{"compound": "BaRhN", "space_group": "P4/mmm, no. 123", "system": "wavelength: 633, thickness: 10", "method": "r²SCAN+D3, from the optical spectrum", "plasma energy of the free electrons [eV]": 5.11}
{"compound": "TiPN3", "space_group": "Cc, no. 9", "method": "DFT (r2SCAN)", "volume [Å³ per atom]": 13.3}
{"compound": "Ag2ZnCl6", "space_group": "C222", "method": "r²SCAN+rVV10", "density [g/cm³]": 3.92, "energy above competing phases [meV/atom]": 22, "cohesive energy [eV/atom]": 2.60, "states at Fermi level [per eV per atom]": 0.21}
{"compound": "half-Heusler LiZnN", "method": "r²SCAN with independent particles and rev-vdW-DF2's gap", "electronic permittivity by independent particles": 7.06, "spread of the onset of absorption between polarisations [eV]": 0.00}
{"compound": "LiPd7", "space_group": "Fm-3m, no. 225", "method": "DFT (r2SCAN)", "density [g/cm³]": 10.68, "energy above competing phases [meV/atom]": -12, "cohesive energy [eV/atom]": 3.94, "states at Fermi level [per eV per atom]": 0.93}
{"compound": "Ca2Ag", "space_group": "Pnma, no. 62", "method": "r²SCAN+rVV10, from the optical spectrum", "plasma energy of the free electrons [eV]": 3.62}
{"compound": "Li5TiB4", "space_group": "R-3m, no. 166", "method": "DFT (r2SCAN)", "phonon-limited resistivity at 300 K along the best direction in r2SCAN [μΩ cm]": 8.64, "ratio of the highest to the lowest resistivity by direction in r2SCAN": 2.8, "phonon-limited resistivity at 77 K by Ziman's formula in r2SCAN [μΩ cm]": 1.05, "rise of the phonon-limited resistivity with temperature at 300 K [% per K]": 0.42, "Drude lifetime of the electrons at 300 K in r2SCAN [fs]": 20.5, "plasma energy in r2SCAN [eV]": 4.65}
{"compound": "TlAgS", "space_group": "Pnma", "method": "r²SCAN+rVV10", "hole mass in the heaviest direction [mₑ]": 1.08, "holes' distance to the next band at their edge [eV]": 0.10, "electrons' least distance to the next band, among the states near their edge [eV]": 0.34, "holes' least distance to the next band, among the states near their edge [eV]": 0.02, "mean mass of the heavier carrier [mₑ]": 0.79}